First-principles data

CdNa2Te4U [P2/m] by r2SCAN+rVV10 -> magnetic moment 0.00 μB per atom